Simulation summary

Li2Zn2AsP (P-4m2) by MACE-MPA-0 (machine-learned potential) => energy of mixing from LiZnP and LiZnAs in the F-43m structure 1.810 meV/atom